Formula	Space group	Case	Method	Remark	Result
gas-phase dissociation SiF3(Me-amd)⁺ → SiF3 + Me-amd⁺ (rearranged)	-	Me-amd: N,N'-dimethylacetamidinato	ωB97M-V//ωB97X-D3(BJ)	not checked against measurements	dissociation energy at 0 K 4.47 eV
antimony substituting for silicon at the Σ3 (111)[1-10] symmetric tilt grain boundary in fluorite NiSi₂	-	one solute atom per 0.88 nm²	GGA-PBEsol	not checked against measurements	Δ(2γ_int) per solute atom in the Rice-Wang model, solute at its most stable site on either fracture surface (negative = embrittling) -0.50 eV
B1 MgO	-	magnesium–oxygen divacancy (V_Mg–V_O), in its lowest form at each charge	HSE	not checked against measurements	change in defect formation energy at -1.5% volumetric strain under hydrostatic deformation, charge state 0 59 meV; change in defect formation energy at +1.5% volumetric strain under hydrostatic deformation, charge state 0 -67 meV; change in defect formation energy at -2% biaxial strain in the (001) plane, most favorable orientation, charge state 0 8 meV; change in defect formation energy at +2% biaxial strain in the (001) plane, most favorable orientation, charge state 0 -267 meV; change in defect formation energy at -1% strain under uniaxial stress along [110] for charge state 0, most favorable orientation 7 meV; change in defect formation energy at +1% strain under uniaxial stress along [110] for charge state 0, most favorable orientation -62 meV
In₃AlAs₄	P-43m, No. 215	Sn replacing As (Sn_As), an ordered alloy	DD-RSH-CAM	spin-orbit coupling matters here, and is left out; this method missed its lab check	(+/0) level relative to the valence band maximum 0.16 eV; donor ionization energy (+/0) 0.99 eV; acceptor ionization energy (0/−) 0.57 eV; (0/−) level's depth below the conduction band minimum 0.59 eV